DFT results

formula, space group, method, width of hyperbolic range [eV], mean interband ε2 from 800 to 2500 nm
rhombohedral Ca4Mg3In, "R-3m, no. 166", r2SCAN meta-GGA, 0.00, 14